{"formula": "wurtzite ZnS containing 25 at.% calcium relative to total cations", "case": "zero stress, one Zn₃₆Ca₁₂S₄₈ special quasirandom structure (SQS)", "xc": "DFT-PBEsol", "remark": "not checked against measurements", "stiffened longitudinal acoustic velocity along c [km/s]": 4.78}
{"formula": "initially bare cubic TaN(100), after replacing 2.6 N per nm² by 3 F each", "case": "removal of one surface atom as TaF5(g), 0.77 nm² surface cell", "xc": "r2SCAN+rVV10", "remark": "not checked against measurements; an upper bound; r2SCAN+rVV10's magnetism here may be an artefact; the starting surface has a lower form", "minimum removal energy over the sites sampled, any ligands coming from the surface [eV]": 4.11}
{"formula": "GaAs (gallium arsenide)", "sg": "F4̄3m, #216", "case": "interstitial F at the Ga core of the 30° Shockley partial, Burgers vector 1/6⟨112⟩, line along ⟨110⟩, glide plane (111), core structure: glide set, with its core atoms paired along the line, one defect per 16.0 Å of line", "xc": "DFT-r2SCAN", "dNN(F), bulk, q = -1 [angstrom]": 2.30, "Löwdin partial charge of F in the bulk for the -1 charge state [e]": -0.52}
{"formula": "Si diffusion along the coincidence interface of Ru(0001) with Si-terminated 3C-SiC(111)", "case": "commensurate 4:3 interface supercell, rotated 30°, SiC strained 1.4%/1.4%", "xc": "RPBE", "remark": "the same calculation in r2SCAN missed its lab check; an idealized interface", "E(substitutional Si) − E(most stable Si state there) [eV]": 0.00, "relative stability of the Si_Ru–V_Ru pair (energy above the most stable Si state there) [eV]": 1.73, "ΔE of the Si interstitial or interstitialcy vs. the most stable Si configuration there [eV]": 2.16}